Calculated properties

PBE gives Ga incorporated on the Ge sublattice in GeSi4C5 (P3m1) (1 in 4) (remark: doubtful) a ΔE_sub of 1.11 eV.

PBE+D3(BJ) predicts that a neutral Li vacancy (next to 4 Li and 4 Pb) in Li3Pb (Fm-3m) (32-atom cell) has a DOS within ~0.4 eV of EF of 0.336 states/eV per atom.

r2SCAN0 predicts that Co incorporated on the Ru sublattice (next to 6 Ge, 6 Ru and 1 Si) in Ru4Ge3Si (R3) (1 in 16) has a net μ_spin per cell of 1 Bohr magnetons and a maximum spin magnetic moment on a single atom of 1.727 Bohr magnetons.

PET-MAD-S 1.6 (machine-learned potential) predicts that the (110) surface of SnP (I4mm) (5.4 Å film) has a specific surface energy of 0.43 J/m^2.

LDA gives S incorporated on the P sublattice in a sheet of boron monophosphide (BP) (1 in 16) (remark: doubtful: the moment doesn't fit the electron count, so bands are partly filled on this k-mesh) a net μ_spin per cell of 0.506 Bohr magnetons and a maximum spin magnetic moment on a single atom of 0.061 Bohr magnetons.

PBE+D3(BJ) predicts that SnGe3S8 (I-42m) has a harmonic average of the effective mass of holes over crystal directions of 1.534 m_0, a Voigt–Reuss–Hill shear modulus of 16.45 GPa, an isotropic Young's modulus in the Voigt–Reuss–Hill (VRH) scheme of 41.84 GPa, a highest Γ-point phonon frequency of the simulation cell of 434.8 1/cm, an enthalpy of mixing ΔH_mix from the P42/nmc end members GeS2 and SnS2 of 5.136 meV atom⁻¹ and a Poisson's ratio (Voigt–Reuss–Hill average) of 0.272.

r2SCAN gives the Cd2SeTe (100) surface (P4/nmm) (4.2 Å film) a specific surface energy of 0.30 J/m^2.

PBE+D3(BJ) gives Ge substituting for In in β-InSe (P63/mmc) (under -4.5% of biaxial strain in the (0001) plane, 1 in 16) a cell length a of 3.852 Å, a cell parameter along the c axis of 17.24 Å, an average nearest-neighbor distance at the 4-coordinate dopant site of 2.601 Å and a change in cell volume per atom of -0.356 %.